Computed values

formula & symmetry & case & method & remark & result \\
\hline
Al4CoRu3 & I4/mmm & - & DFT-LDA & - & calculated band gap 0.0 eV \\
Ti6GeSb & Pm-3 & - & GGA-PBEsol & - & density of states within about 0.2 eV of the Fermi level 1.537 states/eV per atom; shear modulus (Hill average) 47.03 GPa; Young's modulus (Hill average) 126.0 GPa; elastic constant C11 232.5 GPa; elastic constant C12 80.58 GPa; elastic constant C44 33.77 GPa \\
VTi2ZrC4 & C2/m & -1.2% biaxial strain parallel to (001) & AM05 & doubtful: the average over energy may be far from the value at the Fermi level itself, and can even change the other way & density of states within about 0.2 eV of the Fermi level 0.293 states/eV per atom \\
Ga2In2ScN5 & Imm2 & - & GGA-PBEsol & - & calculated smallest direct gap 0.882 eV \\
VWTi2C4 & R-3m & - & MACE-MPA-0 (machine-learned potential) & - & elastic constant C44 225.2 GPa; Poisson's ratio (Hill average) 0.253; longitudinal speed of sound in a polycrystal 8.414 km/s; transverse speed of sound in a polycrystal 4.841 km/s; elastic Debye temperature 747.0 K \\
Sn3Al2Pd3 & R-3m & - & r²SCAN & - & energy of formation -0.2 eV per atom \\
PbSi4 & Imm2 & - & PET-OMAD-S (machine-learned potential) & - & volume 23 Å³ per atom \\
Sn2Au3Ni6Pd & P-3m1 & - & PBEsol+DMFT & - & calculated band gap 0.0 eV \\
ZnCu2GeSe4 & Aem2 & - & TM & doubtful: it includes the strain energy of another functional's geometry & energy relative to the I-42m order 0.528 meV/atom \\
SrAsH & R3m & -1.5% biaxial strain parallel to (0001) & GGA-PBEsol & - & hole mass (harmonic mean over directions) 0.229 m_e; median energy of the optical transitions 3.585 eV; energy relative to the unstrained cell 2.386 meV/atom; mean in-plane stress, positive in tension -1.169 GPa \\
Rh3TiZr2 & Immm & +4.5% strain along [001], no Poisson relaxation & r²SCAN & - & calculated band gap 0.0 eV \\
MoCr3 & Cmcm & - & MACE-MPA-0 (machine-learned potential) & - & shear modulus (Hill average) 110.9 GPa; Young's modulus (Hill average) 291.5 GPa; Poisson's ratio (Hill average) 0.315; longitudinal speed of sound in a polycrystal 7.123 km/s; transverse speed of sound in a polycrystal 3.703 km/s; elastic Debye temperature 525.6 K \\
RuMnSi2 & P21 & - & MACE-MPA-0 (machine-learned potential) & - & bulk modulus 189 GPa \\
NiPt2Ti3Si3 & P3m1 & - & HSE & - & calculated band gap 1.4 eV \\
ScZn2LiO4 & I-4 & - & HSE & - & energy relative to the I-42m order -0.436 meV/atom \\
Ta2Mg2SrO8 & R3m & - & HSE & - & density 5.722 g/cm³; mean distance to the nearest neighbour 1.905 Å; lattice constant a 5.964 Å; lattice constant c 17.70 Å; mean distance from the Ta site to its 4 nearest neighbours 1.855 Å \\
Rh3Ta & I4/mmm & - & MACE-MPA-0 (machine-learned potential) & - & shear modulus (Hill average) 126.6 GPa; Young's modulus (Hill average) 327.8 GPa; elastic constant C11 389.9 GPa; elastic constant C12 221.7 GPa; elastic constant C13 198.5 GPa; elastic constant C33 376.0 GPa \\
Al6Cu5 & Immm & - & PET-OMat-S (machine-learned potential) & - & volume 14 Å³ per atom \\
ZnTiGa2 & P4/mmm & - & HSE & - & density of states within about 0.2 eV of the Fermi level 0.215 states/eV per atom; mean Fermi velocity 8.786 10⁵ m/s; shear modulus (Hill average) 75.35 GPa; Young's modulus (Hill average) 185.3 GPa; elastic constant C11 220.3 GPa; elastic constant C12 58.59 GPa \\
Al3InN3As & Cm & in the unit cell of InAl3N3P & PET-OMat-S (machine-learned potential) & - & shear modulus (Hill average) 34.51 GPa; Young's modulus (Hill average) 93.11 GPa; Poisson's ratio (Hill average) 0.349; longitudinal speed of sound in a polycrystal 5.927 km/s; transverse speed of sound in a polycrystal 2.853 km/s; elastic Debye temperature 384.6 K \\
Al3Ni2 & P-3m1 & in the unit cell of Rh2Al3 & r²SCAN & - & mean distance to the nearest neighbour 2.509 Å; mean distance from the Ni site to its 11 nearest neighbours 2.629 Å \\
chalcopyrite SnCdP2 & - & under +1.8% shear between [110] and [001] & r²SCAN & - & hole mass (harmonic mean over directions) 0.154 m_e; energy relative to the unstrained cell 1.123 meV/atom; shear stress 0.782 GPa \\
Si2CN4 & Aea2 & +1% axial strain in the [010] direction & GFN1-xTB (tight binding) & - & volume 14 Å³ per atom \\
HgMgS2 & Cm & +1% biaxial strain parallel to (001) & HSE & - & volume 24 Å³ per atom \\
Al3RuNi & Cmmm & - & HSE & - & calculated band gap 0.0 eV \\
Ag2GeS3 & Cc & +3% biaxial strain parallel to (001) & DFT-LDA & - & mean electron mass 0.09 electron masses \\
Ce2IrGe & P21/m & - & rMS-RPBEl & - & density of states within about 0.2 eV of the Fermi level 1.714 states/eV per atom; spin polarisation near the Fermi level 53.10 %; largest spin moment on one atom 0.480 μB \\
BiSb3SeTe5 & - & sheet, +1% uniaxial strain in its plane, at right angles to a shortest lattice vector & GGA-PBEsol & - & hole mass (harmonic mean over directions) 0.461 m_e; energy relative to the unstrained cell 0.547 meV/atom; uniaxial stress, positive in tension 0.566 N/m \\
MgRb2IBr3 & Immm & at a pressure of 6 GPa & GW (G₀W₀@HSE06) & - & calculated smallest direct gap 6.840 eV \\
In7P6Sb & R3m & - & PET-OMat-S (machine-learned potential) & - & elastic constant C44 24.58 GPa; Poisson's ratio (Hill average) 0.280; Vickers hardness (empirical estimate) 4.124 GPa; longitudinal speed of sound in a polycrystal 4.335 km/s; transverse speed of sound in a polycrystal 2.397 km/s; elastic Debye temperature 262.7 K \\
YOF & P63/mmc & - & r²SCAN & - & mean electron mass 0.57 electron masses \\
RuW3S4 & P-1 & - & GGA-PBEsol & - & bulk modulus 170 GPa \\